DFT results

| Compound | Symmetry | System | Theory | Result |
|---|---|---|---|---|
| orthorhombic Cd2FeHgTe4 | Pmm2 | under uniaxial strain of +2.25% in the [010] direction | r2SCAN meta-GGA | total magnetic moment per atom 0.00 μB/atom |
| RbKZnSe | F-43m | on the lattice of RbKZnTe | DFT (PBEsol) | νH 0.252; longitudinal sound velocity vl (polycrystalline) 2.346 km/s; transverse sound velocity vt of the polycrystalline aggregate 1.351 km/s; θD^el 136.2 K |
| tetragonal Pd4Cu3Pb | I4/mmm | - | DFT-LDA | electronic density of states near the Fermi level (within about 0.2 eV) 0.329 states/eV per atom |
| tetragonal BaZn2Bi2 | I4/mmm | under uniaxial strain of +1% in the [110] direction | DFT (PBEsol) | cell volume per atom 27.4 A^3/atom |